| compound | symmetry | case | theory | near-Fermi-level density of states (DOS, window half-width ≈ 0.2 eV) [states/eV per atom] |
|---|---|---|---|---|
| cubic InNSn3 | Pm-3m, no. 221 | - | r2SCAN+rVV10 | 0.452 |
| tetragonal Ag2BaSi2 | I4/mmm, no. 139 | - | PBEsol | 0.363 |
| tetragonal Au4ScY3 | P4/mmm, no. 123 | - | HSE06 | 0.496 |
| CuZnSb | Cmcm | on the lattice of CuZnBi | r2SCAN | 0.271 |
| Y3IrNi2Al3 | P-62m | on the lattice of Y3IrPd2Al3 | r2SCAN | 0.745 |
| Ti3C2N | I4/mmm | on the lattice of Zr3C2N | MS-PBEl | 0.340 |
| trigonal MoReS3Se | P3m1, no. 156 | - | r2SCAN+rVV10 | 0.476 |
| KBaV2O6 | Fm-3m | - | PBEsol+SOC | 0.220 |